DFT results

Within HSE06@PBE, a freestanding sheet of ordered InTe0.5Se0.5 in R3m, no. 160 (1 layer) (remark: doubtful) is found to have an E_vac − E_VBM of 5.71 eV.
Within r²SCAN, the (10-10) 2H-carborundum surface in P63mc, no. 186 (13.3 Å film, hydrogen-capped) is found to have an E_vac − E_VBM of 5.11 eV.
The (110) surface of Sc3InAlN5 in I4mm (4.5 Å film) was studied in GGA-PBEsol, where its E_vac − E_VBM equals 3.82 eV.
The (010) surface of Ge2SeTe in Cm (8.1 Å film) was studied in WC, where its E_vac − E_VBM equals 4.92 eV.
Within DFT-LDA, a sheet of MoSeTe in Cm (1 layer) is found to have an E_vac − E_VBM of 5.21 eV.
Within GGA-PBEsol, a freestanding sheet of Bi6Se2STe6 is found to have an E_vac − E_VBM of 5.43 eV.
the (110) chalcopyrite copper thiogallate surface (9.5 Å film) was studied in DFT-LDA, where its E_vac − E_VBM equals 5.46 eV.
Within PBE+D3(BJ), a freestanding sheet of As2Te3 (arsenic(III) telluride) in C2/m, no. 12 (1 layer) is found to have an E_vac − E_VBM of 4.71 eV.